Simulation summary

Q: What does r²SCAN+rVV10 give for an isolated slab with 8 metal-atom layers built from bulk P21/c HfO₂ in the (101) orientation (after adsorption of 3 H₂O per 41 Å² on each of the two surfaces) (remark: not checked against measurements)?
A: The energy measured from the monoclinic (P21/c) bulk and a reservoir of free H₂O at 0 K is 24.1 meV per cation.